* amorphous multicomponent oxide with In, Ga and Zn cations in a mole ratio of 2:3:1, O atom (bonded to 2 Ga and 1 Zn; 2.97 Å from the defect) at an O vacancy holding one H (charge +1; as H on metal; the missing O was bonded to 2 Ga and 1 Zn; nearest metals Ga at 1.7 Å, Ga at 1.7 Å, Zn at 2.6 Å, Ga at 3.5 Å and Zn at 3.5 Å): LAK on r²SCAN geometries (remark: such values missed their lab check; a learned potential made the glass; includes a lasting rearrangement of the glass) quadrupole coupling C_Q of ¹⁷O 4.88 MHz
* amorphous In-Ga-Zn oxide (In:Ga:Zn = 1:4:1), O atom (bonded to 1 In, 2 Ga and 1 Zn; to 1 In, 1 Ga and 1 Zn without the defect; 3.13 Å from the defect) at an O vacancy (charge 0; the missing O was bonded to 3 Ga; nearest metals Ga at 1.5 Å, Ga at 1.6 Å, Ga at 2.6 Å, Ga at 3.5 Å and Zn at 3.5 Å): LAK on r²SCAN geometries (remark: such values missed their lab check; a learned potential made the glass) quadrupole coupling C_Q of ¹⁷O 2.43 MHz
* amorphous multicomponent oxide with In, Ga and Zn cations in a mole ratio of 1:2:1, O atom (bonded to 2 In and 1 Zn; 3.58 Å from the defect) at an O vacancy (charge +2; the missing O was bonded to 1 In, 1 Ga and 1 Zn; nearest metals Ga at 1.9 Å, Zn at 2.1 Å, In at 3.0 Å, In at 3.1 Å and In at 3.4 Å): r2SCAN (remark: such values missed their lab check; a learned potential made the glass; the structure isn't a minimum in HSE06; includes a lasting rearrangement of the glass) quadrupole coupling C_Q of ¹⁷O 5.73 MHz, field-gradient asymmetry η 0.30
* amorphous In-Ga oxide (In:Ga = 1:1), O atom (bonded to 2 In and 2 Ga; 2.81 Å from the defect) at an O vacancy holding one H (charge -1; as H on metal; the missing O was bonded to 2 In and 1 Ga; nearest metals Ga at 1.5 Å, In at 1.8 Å, In at 2.3 Å, Ga at 3.0 Å and Ga at 3.3 Å): HSE06 on r²SCAN geometries (remark: such values missed their lab check; a learned potential made the glass; it may ionize in a larger cell; metals trap two of the electrons, and in HSE06 such forms are almost never as stable as charge +1) quadrupole coupling C_Q of ¹⁷O 4.41 MHz
* amorphous multicomponent oxide with In, Ga and Zn cations in a mole ratio of 2:1:3, O atom (bonded to 1 In, 1 Ga and 2 Zn; 2.95 Å from the defect) at an O vacancy (charge 0; the missing O was bonded to 2 In and 1 Zn; nearest metals Zn at 1.3 Å, In at 2.1 Å, In at 2.2 Å, Ga at 2.9 Å and Ga at 3.0 Å): LAK on r²SCAN geometries (remark: such values missed their lab check; a learned potential made the glass) quadrupole coupling C_Q of ¹⁷O 1.93 MHz
* amorphous ternary oxide containing indium and gallium in a mole ratio of 1 to 2, O atom (bonded to 3 Ga; 3.39 Å from the defect) at interstitial H (charge +1; as a hydroxyl; nearest metals Ga at 2.6 Å, Ga at 2.6 Å, Ga at 2.7 Å, Ga at 3.1 Å and In at 3.3 Å): LAK on r²SCAN geometries (remark: such values missed their lab check; a learned potential made the glass; includes a lasting rearrangement of the glass) quadrupole coupling C_Q of ¹⁷O 5.06 MHz
* amorphous ternary oxide containing gallium and zinc in a mole ratio of 1 to 5, O atom (bonded to 1 Ga and 3 Zn; 2.14 Å from the defect) at interstitial H (charge -1; as a hydroxyl; nearest metals Zn at 2.4 Å, Zn at 2.4 Å, Zn at 2.5 Å, Ga at 2.6 Å and Zn at 2.8 Å): HSE06 on r²SCAN geometries (remark: such values missed their lab check; a learned potential made the glass; metals trap two of the electrons, and in HSE06 such forms are almost never as stable as charge +1) quadrupole coupling C_Q of ¹⁷O 2.61 MHz
* amorphous multicomponent oxide with In, Ga and Zn cations in a mole ratio of 4:1:1, O atom (bonded to 4 In; 3.46 Å from the defect) at interstitial H (charge +1; as a hydroxyl; nearest metals In at 2.7 Å, Zn at 2.7 Å, Zn at 2.8 Å, In at 2.8 Å and In at 2.9 Å): r2SCAN (remark: such values missed their lab check; a learned potential made the glass) quadrupole coupling C_Q of ¹⁷O 1.66 MHz, field-gradient asymmetry η 0.54